Computed values

Calculations on the reaction CH3OH* → CH3* + OH* on Ir(111) precovered with 1.9 (MeCp) per nm² (surface cell area 1.61 nm²) with rev-vdW-DF2 (remark: not checked against measurements) yield a reaction energy (each species adsorbed separately) of -0.27 eV.
Calculations on gaseous BH2(SMe) (name: (methanethiolato)borane) with binary-encounter-Bethe (BEB) theory on G0W0 levels//ωB97X-D3(BJ) (remark: not checked against measurements) yield an electron-impact ionization rate coefficient (Maxwellian electrons, kT = 2 eV) of 2.3e-16 m³/s, an electron-impact ionization rate coefficient (Maxwellian electrons, kT = 3 eV) of 2e-15 m³/s, an electron-impact ionization rate coefficient (Maxwellian electrons, kT = 5 eV) of 1.4e-14 m³/s and an electron-impact ionization rate coefficient (Maxwellian electrons, kT = 10 eV) of 7e-14 m³/s.
Calculations on P on Si's site next to interstitial H in HfSiO4 (I41/amd) (charge -1, spin 1/2, about C1 symmetry, nucleus: Hf with 8 O at 2.09 to 2.33 Å, 3.76 Å from the atom with the most spin) with HSE06 (remark: this charge is never the stable one; the isotropic part lacks core polarization) yield a principal ¹⁷⁷Hf hyperfine value (smallest in size) of 11.8 MHz, a principal ¹⁷⁷Hf hyperfine value (middle in size) of 12.2 MHz and a principal ¹⁷⁷Hf hyperfine value (largest in size) of 16.5 MHz.
Calculations on B on Si's site next to B on Si's site in 3C-SiC (F-43m) (3C polytype, charge -1, spin 1/2, about Cs symmetry, nucleus: C with 4 Si at 1.88 to 1.90 Å, 2.96 Å from the atom with the most spin, mean of 2 alike) with PBEsol on HSE06 geometries yield an isotropic ¹³C hyperfine coupling a of 11.8 MHz, an axial ¹³C hyperfine coupling b (A∥ = a + 2b) of 4.15 MHz and a net spin on the atom (in its Voronoi cell) of 0.039 electrons.